First-principles data

Within PBEsol ΔSCF on r2SCAN+rVV10 geometries, a C atom (in C2H6In; bonded to 3 H and In; one of 2 alike) of the adsorbed product of the step Ge-H* + InMe3 → Ge-InMe2* + CH4 on H–Ge(100)(2×1) with one Ge–H bond per dimer atom (coverage 0.78 per nm²) (remark: not checked against measurements; the product may have lower forms) is found to have a ΔE_B(C 1s) relative to gas-phase TMIn (C bound to 3 H and In) of -1.16 eV.

A C atom (in C2H5S; bonded to 2 H, C and S) of reacted EtSH (split into C2H5S (on Ni) and H (on Ni)) on clean Ni(111) (coverage 1.20 per nm²) was studied in RPBE ΔSCF on r2SCAN+rVV10 geometries (remark: not checked against measurements; other products may be lower), where its core-level C 1s binding-energy shift (relative to C bonded to 2 H, C and S in gaseous EtSH, after adding the adsorbate-free surface's work function) equals -1.70 eV.

A C atom (bonded to 2 H and 2 C; one of 2 alike) of intact adsorbed (1,3-cyclohexadiene)(methylcyclopentadienyl)iridium on clean Cu(111) (coverage 0.67 per nm²) was studied in RPBE ΔSCF on r2SCAN+rVV10 geometries (remark: not checked against measurements; partly dissociated, with a bond stretched by over 18%; a charge-transfer final state, so the main line may lie higher), where its core-level C 1s binding-energy shift (relative to C bonded to 2 H and 2 C in gaseous Ir(MeCp)(chd), after adding the adsorbate-free surface's work function) equals -0.07 eV.

Within PBEsol ΔSCF on r2SCAN+rVV10 geometries, a C atom (in C7H6O; bonded to H and 2 C; one of 5 alike) of reacted benzaldehyde (inserted into a surface Si-Si bond) on (2×1)-reconstructed Si(100) surface with one Si–OH and one Si–H per dimer, all Si–OH on the same side of the row (coverage 0.85 per nm²) (remark: not checked against measurements; the surface is metastable, as it has a lower form; other products may be lower) is found to have a core-level C 1s binding-energy shift (relative to C bonded to H and 2 C in gaseous benzaldehyde, a mean over 5 such atoms) of -1.78 eV.